{"formula": "Ca2InOsO6", "sg": "P21/c", "xc": "r2SCAN meta-GGA", "vibrational Helmholtz energy A_vib at 50 K [meV atom⁻¹]": 61, "vibrational Helmholtz energy A_vib at 100 K [meV atom⁻¹]": 60, "vibrational Helmholtz energy A_vib at 200 K [meV atom⁻¹]": 51, "vibrational Helmholtz energy A_vib at 298 K [meV atom⁻¹]": 33, "vibrational Helmholtz energy A_vib at 600 K [meV atom⁻¹]": -57, "vibrational Helmholtz energy A_vib at 1000 K [meV atom⁻¹]": -232}
{"formula": "CuIn5Se8", "sg": "P-42m", "xc": "r2SCAN+rVV10", "vibrational Helmholtz energy A_vib at 50 K [meV atom⁻¹]": 24, "vibrational Helmholtz energy A_vib at 100 K [meV atom⁻¹]": 17, "vibrational Helmholtz energy A_vib at 200 K [meV atom⁻¹]": -8, "vibrational Helmholtz energy A_vib at 298 K [meV atom⁻¹]": -45, "vibrational Helmholtz energy A_vib at 600 K [meV atom⁻¹]": -202, "vibrational Helmholtz energy A_vib at 1000 K [meV atom⁻¹]": -469}
{"formula": "SrNi3(CO3)4", "sg": "R32", "xc": "r2SCAN+U", "vibrational Helmholtz energy A_vib at 50 K [meV atom⁻¹]": 104, "vibrational Helmholtz energy A_vib at 100 K [meV atom⁻¹]": 103, "vibrational Helmholtz energy A_vib at 200 K [meV atom⁻¹]": 95, "vibrational Helmholtz energy A_vib at 298 K [meV atom⁻¹]": 81, "vibrational Helmholtz energy A_vib at 600 K [meV atom⁻¹]": 9, "vibrational Helmholtz energy A_vib at 1000 K [meV atom⁻¹]": -136}
{"formula": "Sr7Hf(BO3)6", "sg": "R-3", "xc": "r2SCAN meta-GGA", "vibrational Helmholtz energy A_vib at 50 K [meV atom⁻¹]": 85, "vibrational Helmholtz energy A_vib at 100 K [meV atom⁻¹]": 83, "vibrational Helmholtz energy A_vib at 200 K [meV atom⁻¹]": 73, "vibrational Helmholtz energy A_vib at 298 K [meV atom⁻¹]": 55, "vibrational Helmholtz energy A_vib at 600 K [meV atom⁻¹]": -32, "vibrational Helmholtz energy A_vib at 1000 K [meV atom⁻¹]": -199}
{"formula": "KMnCl3·2H2O", "sg": "P-1", "xc": "r2SCAN+U", "vibrational Helmholtz energy A_vib at 50 K [meV atom⁻¹]": 135, "vibrational Helmholtz energy A_vib at 100 K [meV atom⁻¹]": 132, "vibrational Helmholtz energy A_vib at 200 K [meV atom⁻¹]": 118, "vibrational Helmholtz energy A_vib at 298 K [meV atom⁻¹]": 96, "vibrational Helmholtz energy A_vib at 600 K [meV atom⁻¹]": -3, "vibrational Helmholtz energy A_vib at 1000 K [meV atom⁻¹]": -184}
{"formula": "tetragonal palladium oxide", "xc": "r2SCAN meta-GGA", "vibrational Helmholtz energy A_vib at 50 K [meV atom⁻¹]": 65, "vibrational Helmholtz energy A_vib at 100 K [meV atom⁻¹]": 63, "vibrational Helmholtz energy A_vib at 200 K [meV atom⁻¹]": 54, "vibrational Helmholtz energy A_vib at 298 K [meV atom⁻¹]": 37, "vibrational Helmholtz energy A_vib at 600 K [meV atom⁻¹]": -52, "vibrational Helmholtz energy A_vib at 1000 K [meV atom⁻¹]": -225}
{"formula": "Cu2MnCr3Se8", "sg": "R-3m", "xc": "r2SCAN meta-GGA", "vibrational Helmholtz energy A_vib at 50 K [meV atom⁻¹]": 31, "vibrational Helmholtz energy A_vib at 100 K [meV atom⁻¹]": 28, "vibrational Helmholtz energy A_vib at 200 K [meV atom⁻¹]": 10, "vibrational Helmholtz energy A_vib at 298 K [meV atom⁻¹]": -19, "vibrational Helmholtz energy A_vib at 600 K [meV atom⁻¹]": -151, "vibrational Helmholtz energy A_vib at 1000 K [meV atom⁻¹]": -385}
{"formula": "LiNdSn", "sg": "P63mc", "xc": "r2SCAN meta-GGA", "vibrational Helmholtz energy A_vib at 50 K [meV atom⁻¹]": 31, "vibrational Helmholtz energy A_vib at 100 K [meV atom⁻¹]": 26, "vibrational Helmholtz energy A_vib at 200 K [meV atom⁻¹]": 3, "vibrational Helmholtz energy A_vib at 298 K [meV atom⁻¹]": -29, "vibrational Helmholtz energy A_vib at 600 K [meV atom⁻¹]": -173, "vibrational Helmholtz energy A_vib at 1000 K [meV atom⁻¹]": -421}
{"formula": "CeB2O4Cl", "sg": "P-1", "xc": "r2SCAN+U", "vibrational Helmholtz energy A_vib at 50 K [meV atom⁻¹]": 98, "vibrational Helmholtz energy A_vib at 100 K [meV atom⁻¹]": 96, "vibrational Helmholtz energy A_vib at 200 K [meV atom⁻¹]": 87, "vibrational Helmholtz energy A_vib at 298 K [meV atom⁻¹]": 71, "vibrational Helmholtz energy A_vib at 600 K [meV atom⁻¹]": -9, "vibrational Helmholtz energy A_vib at 1000 K [meV atom⁻¹]": -164}
{"formula": "Ni2FePdO6", "sg": "R3", "xc": "r2SCAN+U", "vibrational Helmholtz energy A_vib at 50 K [meV atom⁻¹]": 67, "vibrational Helmholtz energy A_vib at 100 K [meV atom⁻¹]": 66, "vibrational Helmholtz energy A_vib at 200 K [meV atom⁻¹]": 59, "vibrational Helmholtz energy A_vib at 298 K [meV atom⁻¹]": 45, "vibrational Helmholtz energy A_vib at 600 K [meV atom⁻¹]": -34, "vibrational Helmholtz energy A_vib at 1000 K [meV atom⁻¹]": -194}
{"formula": "Ti2Nb2C3", "sg": "C2/m", "xc": "r2SCAN meta-GGA", "vibrational Helmholtz energy A_vib at 50 K [meV atom⁻¹]": 74, "vibrational Helmholtz energy A_vib at 100 K [meV atom⁻¹]": 73, "vibrational Helmholtz energy A_vib at 200 K [meV atom⁻¹]": 67, "vibrational Helmholtz energy A_vib at 298 K [meV atom⁻¹]": 54, "vibrational Helmholtz energy A_vib at 600 K [meV atom⁻¹]": -21, "vibrational Helmholtz energy A_vib at 1000 K [meV atom⁻¹]": -174}
{"formula": "Er2Cu(SO4)2(TeO3)2", "sg": "P-1", "xc": "r2SCAN meta-GGA", "vibrational Helmholtz energy A_vib at 50 K [meV atom⁻¹]": 79, "vibrational Helmholtz energy A_vib at 100 K [meV atom⁻¹]": 77, "vibrational Helmholtz energy A_vib at 200 K [meV atom⁻¹]": 67, "vibrational Helmholtz energy A_vib at 298 K [meV atom⁻¹]": 50, "vibrational Helmholtz energy A_vib at 600 K [meV atom⁻¹]": -36, "vibrational Helmholtz energy A_vib at 1000 K [meV atom⁻¹]": -203}
{"formula": "SrHfTeO6", "sg": "P-31c", "xc": "r2SCAN meta-GGA", "vibrational Helmholtz energy A_vib at 50 K [meV atom⁻¹]": 67, "vibrational Helmholtz energy A_vib at 100 K [meV atom⁻¹]": 65, "vibrational Helmholtz energy A_vib at 200 K [meV atom⁻¹]": 55, "vibrational Helmholtz energy A_vib at 298 K [meV atom⁻¹]": 37, "vibrational Helmholtz energy A_vib at 600 K [meV atom⁻¹]": -52, "vibrational Helmholtz energy A_vib at 1000 K [meV atom⁻¹]": -226}
{"formula": "olivine-type beryllium aluminate", "xc": "r2SCAN meta-GGA", "vibrational Helmholtz energy A_vib at 50 K [meV atom⁻¹]": 100, "vibrational Helmholtz energy A_vib at 100 K [meV atom⁻¹]": 100, "vibrational Helmholtz energy A_vib at 200 K [meV atom⁻¹]": 98, "vibrational Helmholtz energy A_vib at 298 K [meV atom⁻¹]": 91, "vibrational Helmholtz energy A_vib at 600 K [meV atom⁻¹]": 40, "vibrational Helmholtz energy A_vib at 1000 K [meV atom⁻¹]": -78}
{"formula": "DyMoO4F", "sg": "P21/c", "xc": "r2SCAN meta-GGA", "vibrational Helmholtz energy A_vib at 50 K [meV atom⁻¹]": 67, "vibrational Helmholtz energy A_vib at 100 K [meV atom⁻¹]": 65, "vibrational Helmholtz energy A_vib at 200 K [meV atom⁻¹]": 53, "vibrational Helmholtz energy A_vib at 298 K [meV atom⁻¹]": 35, "vibrational Helmholtz energy A_vib at 600 K [meV atom⁻¹]": -59, "vibrational Helmholtz energy A_vib at 1000 K [meV atom⁻¹]": -238}
{"formula": "NbAu2", "sg": "P6/mmm", "xc": "r2SCAN meta-GGA", "vibrational Helmholtz energy A_vib at 50 K [meV atom⁻¹]": 23, "vibrational Helmholtz energy A_vib at 100 K [meV atom⁻¹]": 17, "vibrational Helmholtz energy A_vib at 200 K [meV atom⁻¹]": -7, "vibrational Helmholtz energy A_vib at 298 K [meV atom⁻¹]": -43, "vibrational Helmholtz energy A_vib at 600 K [meV atom⁻¹]": -196, "vibrational Helmholtz energy A_vib at 1000 K [meV atom⁻¹]": -460}